Computed values

Compound; Space group; Case; Method; Result
H2SeO3; P1; at 6 GPa; r2SCAN+D3(BJ); "longest distance from O to its first shell of neighbours 1.683 Å; change in volume -16.00 %"
AlTaO₄; C2/m; -1.5% biaxial strain parallel to (001); PBE; "longest distance from O to its first shell of neighbours 2.171 Å; strain normal to the (001) plane 0.945 %"
Hf₂ZrNbO₈; Pmm2; -; PBEsol; longest distance from O to its first shell of neighbours 2.603 Å
Ba2SrTi3O9; Cmmm; -1.6% uniaxial strain along [100]; r2SCAN; "longest distance from O to its first shell of neighbours 1.994 Å; mean transverse strain 0.376 %"
SnGeO4; Cmmm; -; PBE; longest distance from O to its first shell of neighbours 2.108 Å
ZrSi₂O₆; C222; +2% uniaxial deformation along [100]; PBE; "longest distance from O to its first shell of neighbours 1.634 Å; mean transverse strain -0.689 %"
Sn₃MgO₄; Amm2; +1.6% biaxial strain parallel to (001); PBE+D3(BJ); "longest distance from O to its first shell of neighbours 2.264 Å; strain normal to the (001) plane -1.437 %"
LaScAl₂O₆; Imm2; at 4.5 GPa; PBEsol; "longest distance from O to its first shell of neighbours 2.128 Å; change in volume -2.134 %"
Ca₄SnPbO₈; P2/m; -2% biaxial strain parallel to (100); r2SCAN; "longest distance from O to its first shell of neighbours 2.494 Å; strain normal to the (100) plane 1.191 %"
Sb₃InO₄Se₂; Amm2; at 16 GPa; PBEsol; "longest distance from O to its first shell of neighbours 2.556 Å; change in volume -13.11 %"
TiSO₅; Pnma; +2% uniaxial deformation along [010]; PBEsol; "longest distance from O to its first shell of neighbours 1.792 Å; mean transverse strain -0.502 %"
Ga₃AlO₆; Cm; +1.5% biaxial strain parallel to (001); PBEsol; "longest distance from O to its first shell of neighbours 2.088 Å; strain normal to the (001) plane -0.891 %"